Computed values

[RPBE//r²SCAN+rVV10] fluorinated (110)-oriented rutile SnO₂ with a surface fluorine concentration of 9.3 atoms nm⁻², reaction Sn(CH3)3* + F* → Sn vacancy + SnF(CH3)3(g) at a top Sn atom (originally bonded to 5 O and 1 F), surface unit cell of 1.29 nm² (remark: not checked against measurements; a state may be metastable; sensitive to the slab's thickness): ΔE_des of the etch product = 0.97 eV
[ωB97M-V//r²SCAN+rVV10] (01-12) InF₃, reaction In(OiPr)* + 2 F* → In vacancy + InF2(OiPr)(g) at a top In atom (originally bonded to 6 F), surface unit cell of 1.17 nm² (remark: not checked against measurements): ΔE_des of the etch product = 5.18 eV
[r²SCAN+rVV10] (001) CuCl₂, reaction Cu(CH3COO)2* → Cu vacancy + Cu(CH3COO)2(g) at a top Cu atom (originally bonded to 4 Cl), surface unit cell of 1.67 nm² (remark: not checked against measurements; a lower magnetic state may exist): ΔE_des of the etch product = 2.68 eV
[rev-vdW-DF2//r²SCAN+rVV10] fluorinated anatase TiO2(101), with 10.3 F per nm², reaction TiH3* + F* → Ti vacancy + TiH3F(g) at a top Ti atom (originally bonded to 4 O and 2 F), 1.16 nm² cell (remark: not checked against measurements; a state may be metastable): ΔE_des of the etch product = 3.62 eV
[ωB97M-V//r²SCAN+rVV10] NiF2(110), reaction Ni(Me2amd)* + F* → Ni vacancy + NiF(Me2amd)(g) (Me2amd = N,N'-dimethylacetamidinate) at a top Ni atom (originally bonded to 5 F), 1.20 nm² cell (remark: not checked against measurements): ΔE_des of the etch product = 6.10 eV
[RPBE//r²SCAN+rVV10] fluorinated β-Ga2O3(010), with 11.6 F per nm², reaction Ga(THF)2* + 3 F* → Ga vacancy + GaF3(THF)2(g) at a top Ga atom (originally bonded to 3 F and 2 O), 1.37 nm² cell (remark: not checked against measurements; a state may be metastable; the surface is metastable, as it has a lower form): ΔE_des of the etch product = 1.35 eV
[ωB97M-V//r²SCAN+rVV10] (10-10) LaCl₃, reaction La(OH)2* + Cl* → La vacancy + LaCl(OH)2(g) at a top La atom (originally bonded to 8 Cl), surface unit cell of 1.96 nm² (remark: not checked against measurements): ΔE_des of the etch product = 5.91 eV
[rev-vdW-DF2//r²SCAN+rVV10] MnCl2(10-14), reaction Mn(acnac)2* → Mn vacancy + Mn(acnac)2(g) (acnac = 4-iminopent-2-en-2-olate) at a top Mn atom (originally bonded to 5 Cl), 1.58 nm² cell (remark: not checked against measurements; a structure isn't fully relaxed; another spin state is close in energy): ΔE_des of the etch product = 1.39 eV
[rev-vdW-DF2//r²SCAN+rVV10] (001) SnF₄, reaction SnH4* → Sn vacancy + SnH4(g) at a top Sn atom (originally bonded to 6 F), surface unit cell of 1.65 nm² (remark: not checked against measurements; a state may be metastable): ΔE_des of the etch product = 2.32 eV
[ωB97M-V//r²SCAN+rVV10] (111) CdF₂, reaction Cd(OCH3)2* → Cd vacancy + Cd(OCH3)2(g) at a top Cd atom (originally bonded to 7 F), surface unit cell of 1.50 nm² (remark: not checked against measurements; a state may be metastable): ΔE_des of the etch product = 4.99 eV
[r²SCAN+rVV10] α-AlF₃(01-12) + 1 AlF₃, reaction Al(NH2)2* + F* → AlF(NH2)2(g) at the added Al atom (originally bonded to 5 F), surface unit cell of 1.92 nm² (remark: not checked against measurements): ΔE_des of the etch product = 4.57 eV
[HSE06-D3(BJ)//r²SCAN+rVV10] a-SiO₂ with 1.4 free OH/nm², reaction Si(hfac)4* + 4 H* (on O) → Si vacancy holding 4 H + Si(hfac)4(g) at a top Si atom (originally bonded to 4 O), surface unit cell of 1.45 nm² (remark: not checked against measurements; a state may be metastable; another Si also takes a fifth neighbour, which the equation doesn't show; crowded by its periodic images; one patch of a glass that a learned potential made; the site is in a strained three-membered ring; the surface is metastable, as it has a lower form): ΔE_des of the etch product = 1.39 eV